Relaxed structures from a DFT study of the aqueous cleavage of the Ge-O bond of Ge(GeH3)3-OGeH3 (a cluster model of germanium's native oxide) by H3PO4; 3 further explicit waters

They can include metastable forms and fragments. Learned potentials proposed many of the starting structures.

The reactants' complex (5 Ge, 21 H, 8 O and 1 P atoms, singlet), relaxed in B3LYP-D4 in a continuum of water:
35
pbc="F F F"
Ge 4.064 1.134 0.526
Ge 1.65 0.704 0.542
Ge 0.428 2.734 -0.08
Ge 0.91 -0.312 2.639
O 1.281 -0.578 -0.766
Ge 2.383 -2.001 -1.153
O -1.931 -0.792 -2.767
P -2.278 -0.875 -1.241
O -2.302 0.627 -0.774
O -1.094 -1.583 -0.483
O -3.542 -1.621 -1.009
O -2.937 0.896 1.716
O -4.552 -1.289 1.531
O 0.366 0.304 -3.173
H 4.523 1.642 -0.855
H 4.868 -0.13 0.887
H 4.349 2.224 1.579
H 0.137 2.779 -1.591
H -0.891 2.867 0.701
H 1.328 3.935 0.279
H 1.095 0.697 3.79
H -0.577 -0.711 2.564
H 1.739 -1.575 2.947
H 2.647 -2.734 0.169
H 1.565 -2.826 -2.153
H 3.662 -1.406 -1.757
H -1.041 -0.333 -2.983
H -2.514 0.768 0.215
H -0.177 -1.152 -0.579
H -3.529 0.102 1.797
H -2.165 0.695 2.268
H -4.231 -1.501 0.62
H -4.295 -2.051 2.073
H 0.774 0.09 -2.294
H 0.288 1.271 -3.185

The products' complex (5 Ge, 21 H, 8 O and 1 P atoms, singlet), relaxed in B3LYP-D4 in a continuum of water:
35
pbc="F F F"
Ge 0.063 3.355 0.366
Ge 1.407 1.387 -0.186
Ge 3.147 0.785 1.421
Ge 2.18 1.348 -2.506
O -1.953 -0.277 2.831
Ge -0.33 -0.058 3.661
O 0.278 -0.127 -0.083
P -1.209 -0.301 -0.511
O -2.103 0.573 0.432
O -1.563 -1.757 -0.508
O -1.435 0.406 -1.892
O -2.294 -2.816 1.912
O -0.587 -0.932 -3.928
O -0.324 -3.207 -2.469
H 1.015 4.568 0.342
H -0.569 3.236 1.763
H -1.041 3.563 -0.687
H 2.772 1.221 2.848
H 3.354 -0.741 1.387
H 4.456 1.485 1.008
H 3.467 2.189 -2.62
H 1.116 1.931 -3.454
H 2.489 -0.104 -2.918
H -0.523 -0.466 5.13
H 0.683 -0.957 2.94
H -0.039 1.434 3.495
H -1.107 -0.106 -2.716
H -2.054 0.288 1.423
H -2.135 -1.234 2.64
H -3.215 -3.115 1.859
H -2.066 -2.515 0.999
H -0.438 -1.82 -3.508
H -1.287 -1.071 -4.584
H 0.588 -3.395 -2.2
H -0.74 -2.767 -1.687

An intermediate (5 Ge, 21 H, 8 O and 1 P atoms, singlet), relaxed in B3LYP-D4 in a continuum of water:
35
pbc="F F F"
Ge 1.679 1.854 2.061
Ge 0.215 0.229 0.978
Ge -2.12 0.831 0.593
Ge 1.007 -2.082 0.863
O -0.57 -0.311 3.227
Ge -1.73 -1.633 3.743
O 1.799 -0.663 -2.658
P 0.602 0.3 -2.293
O 0.394 1.398 -3.28
O -0.723 -0.605 -2.327
O 0.878 0.749 -0.86
O 0.379 0.721 -5.914
O 1.766 -1.482 -5.135
O -1.184 2.081 4.392
H 2.023 1.419 3.498
H 0.997 3.236 2.11
H 2.982 1.975 1.245
H -2.241 1.671 -0.693
H -2.646 1.66 1.782
H -2.989 -0.434 0.455
H 2.482 -2.068 0.416
H 0.186 -2.861 -0.187
H 0.894 -2.793 2.222
H -2.004 -2.438 2.469
H -1.013 -2.467 4.816
H -2.985 -0.933 4.287
H 1.812 -0.998 -3.617
H -0.534 0.542 -6.188
H -0.682 -1.414 -1.787
H -0.393 2.642 4.448
H 0.313 1.023 -4.972
H 1.273 -0.727 -5.554
H 2.644 -1.478 -5.547
H -1.738 2.513 3.722
H -0.773 0.543 3.684
